HSE06 predicts that Hf3Ta2O11 (space group Pnna) has a calculated electronic band gap of 4.8 eV. r²SCAN predicts that SrFeP (space group P63/mmc) has a formation energy of -0.6 eV atom⁻¹. r²SCAN gives Au2In2Sn (space group P6_3/mmc) a shear modulus of elasticity of 19 GPa and a Young's modulus (Y) of 54 GPa. r2SCAN+rVV10 predicts that CsBaBi (space group P63/mmc) has a shear modulus of elasticity of 15.5 GPa and a Young's modulus (Y) of 37.7 GPa. r²SCAN predicts that CaMgC (space group P4/nmm) has a calculated minimum vertical gap between the valence and conduction bands of 0.65 eV. r²SCAN gives ScPtSi2 (space group Pnma) a net magnetization of 0.0 μB per atom. Experimentally, BaAl4 (I4/mmm) has a formation enthalpy of -28 kcal/mol (298 K). r²SCAN predicts that BaAl4 (space group I4/mmm) has a formation energy of -0.3 eV atom⁻¹. r2SCAN+D4 predicts that chlorine azide (space group Cmc2_1) has a mass per unit volume of 1.71 g/cm^3 and an E_hull (compound itself excluded from the hull) of 804 meV per atom. In the lab, CuZn (zhanghengite, Pm-3m) shows a density of 8.32 g/cm³ (calculated from X-ray cell). r²SCAN predicts that CuZn (space group I41/amd) has a mass per unit volume of 8.59 g/cm^3, an E_hull (compound itself excluded from the hull) of 11 meV per atom, a cohesive energy of 2.78 eV atom⁻¹ and a total density of states (TDOS) at EF of 0.23 per eV per atom. DD-RSH-CAM with spin-orbit coupling predicts that demicheleite-(Cl) (bismuth sulfochloride) has a calculated minimum direct energy gap less the fundamental gap with the dielectric-dependent range-separated hybrid DD-RSH-CAM of 0.10 eV. r²SCAN gives Ta4W4Mo (space group P-3m1) a V/N of 17 Å³ per atom. the learned potential PET-MAD, at its own relaxed structure and not DFT's gives CsAgYCl5 (space group Ima2) a volume after relaxation with a machine-learning potential only of 27.36 Å³ per atom, a MLIP formation energy of the MLIP-relaxed structure of -2.055 eV atom⁻¹ and an energy above hull after MLIP-only relaxation of 60 meV per atom.